## C24H22N2O4 (space group P-1)
GLLB-SC results
electron effective mass m*: 2.31 mₑ